First-principles data

Formula, Case, Functional, Remark, Result
"methylated amorphous SiO2 (a model of SiOCH), with 2.8 Si-CH3 and 1.4 OH per nm²", "butylamine adsorbed, 1.45 nm² cell", transition-state theory on rev-vdW-DF2//r2SCAN+rVV10, not checked against measurements; one patch of a glass that a learned potential made; the slab may have a lower form, Arrhenius activation energy of molecular desorption (250 °C) 0.94 eV; log10 of the rate constant of molecular desorption in s⁻¹ (150 °C) 6.8; log10 of the rate constant of molecular desorption in s⁻¹ (250 °C) 8.9; log10 of the rate constant of molecular desorption in s⁻¹ (350 °C) 10.4; log10 of the rate constant of molecular desorption in s⁻¹ (450 °C) 11.4
a-Si3N4 surface bearing 4.3 NH2 groups and 4.3 NH groups per nm², "tetrakis(tert-butoxo)hafnium adsorbed, surface cell area 2.33 nm²", transition-state theory on HSE06-D3(BJ)//r2SCAN+rVV10, not checked against measurements; one patch of a glass that a learned potential made; the slab has a lower form, Arrhenius activation energy of molecular desorption (250 °C) 1.44 eV; log10 of the rate constant of molecular desorption in s⁻¹ (150 °C) 6.9; log10 of the rate constant of molecular desorption in s⁻¹ (250 °C) 10.2; log10 of the rate constant of molecular desorption in s⁻¹ (350 °C) 12.4